B2 MgSc (Pm-3m), neutral antisite Mg on the Sc sublattice, 32-atom cell, Mg-rich growth conditions
functional: r2SCAN+D3(BJ)-ATM
E_f: 0.06 eV

ordered Sb₂Se₀.₅Te₂.₅ (P-1), neutral Te monovacancy (site 1 of 3), 30 atoms per supercell, pure elements as reference
functional: r2SCAN+rVV10
remark: doubtful: it includes the strain energy of another functional's geometry
E_f: 1.45 eV

hexagonal delafossite ScCuO₂, neutral Cu monovacancy, 32 atoms per supercell, pure elements as reference
functional: SevenNet-l3i5 (machine-learned potential)
E_f: 0.56 eV

ScZnAlO4 (Imma), neutral Sc-on-Al antisite, 28-atom cell, from the pure elements
functional: PET-OMat-S (machine-learned potential)
E_f: -1.05 eV

MgIr₂O₄ (Fd-3m), neutral antisite Mg on the Ir sublattice, 28 atoms per supercell, pure elements as reference
functional: DFT (PBEsol)
E_f: -6.47 eV

Hf₂Ta₃NbN₆ (P-6m2), neutral B interstitial, 48 atoms per supercell, pure elements as reference
functional: r2SCAN meta-GGA
remark: doubtful: it includes the strain energy of another functional's geometry
E_f: 4.11 eV

theta-aluminum oxide, neutral O monovacancy (site 3 of 3), 30-atom cell, Al-rich growth conditions
functional: vdW-DF2
remark: doubtful: it includes the strain energy of another functional's geometry
E_f: 1.51 eV

NbWS₂Se₂ (P-6m2), neutral native S interstitial, 24 atoms per supercell, pure elements as reference
functional: PBE+D3(BJ)
remark: doubtful: the cells may differ in a second way, such as a distortion that only some of them made, so their differences needn't come from the stated change
E_f: 1.27 eV

MoFe₃ (P6₃/mmc), neutral Mo monovacancy, 24-atom cell, Mo-rich growth conditions
functional: PET-OMat-S (machine-learned potential)
E_f: 3.05 eV

Ba₂ZrTaO₆ (Fm-3m), neutral Ba monovacancy, 40 atoms per supercell, pure elements as reference
functional: DFT (PBEsol)
E_f: 1.98 eV

YScInN₃ (P3m1), neutral antisite In on the Sc sublattice (site 1 of 2), 36 atoms per supercell, pure elements as reference
functional: r2SCAN+rVV10
E_f: 4.48 eV

enargite-type copper thiophosphate, neutral antisite Cu on the P sublattice, 32 atoms per supercell, pure elements as reference
functional: PET-OMat-S (machine-learned potential)
E_f: 1.15 eV

GeSi5N8 (Pm), neutral N vacancy (site 1 of 8), 28-atom cell, from the pure elements
functional: DFT (PBE)
remark: doubtful
E_f: 5.07 eV

W₂Mo₃S₃Se₇ (Cm), neutral W monovacancy (next to 3 S and 3 Se), 30 atoms per supercell, pure elements as reference
functional: PET-OMat-S+D3(BJ) (machine-learned potential)
E_f: 5.18 eV

TlInN2 (P3m1), neutral Tl-on-In antisite (site 2 of 2), 32-atom cell, from the pure elements
functional: PET-OMat-S (machine-learned potential)
E_f: 1.65 eV

ordered Sc₀.₇₅In₀.₂₅N (Cmmm), neutral N monovacancy (next to 1 In and 5 Sc), 32 atoms per supercell, pure elements as reference
functional: DFT-LDA
remark: doubtful: it includes the strain energy of another functional's geometry
E_f: 4.06 eV

silica (P1), neutral O monovacancy (site 6 of 8), 24-atom cell, Si-rich growth conditions
functional: PET-OMAD-S+D3(BJ) (machine-learned potential)
E_f: 1.07 eV

LiH2OBr (Cmcm), neutral Li vacancy (2-fold site), 40-atom cell, from the pure elements
functional: DFT-LDA
remark: doubtful: it includes the strain energy of another functional's geometry
E_f: 4.92 eV

InAl₃N₃P (Cm), neutral native N interstitial, 24 atoms per supercell, pure elements as reference
functional: PET-MAD-S 1.6 (machine-learned potential)
E_f: 1.36 eV

ordered Ge₀.₇Si₀.₃ (R3m), neutral Ge monovacancy (site 3 of 7), 30-atom cell, Ge-rich growth conditions
functional: DFT (PBE)
remark: doubtful: it includes the strain energy of another functional's geometry
E_f: 1.88 eV

Li₂PtSb (F-43m), neutral Sb monovacancy, 32 atoms per supercell, pure elements as reference
functional: DFT (PBE)
E_f: 1.46 eV

SrPtSb (P-6m2), neutral Sb vacancy, under +0.75% of biaxial strain in the (0001) plane (on the ordered crystal's own axes), 24-atom cell, from the pure elements
functional: DFT (PBE)
remark: doubtful: it includes the strain energy of another functional's geometry
E_f: 2.65 eV

ordered GaSe₀.₂₅S₀.₇₅ (P3m1), neutral S monovacancy (site 1 of 3), -0.8% biaxial (0001) strain, 32-atom supercell, elemental reference states
functional: MACE-MPA-0 (machine-learned potential)
remark: doubtful: it includes the strain energy of another functional's geometry
E_f: 2.61 eV

IrPt2Ni5Si8 (Pm), neutral Pt-on-Ni antisite (site 2 of 5), 32-atom cell, from the pure elements
functional: SevenNet-l3i5 (machine-learned potential)
E_f: -0.40 eV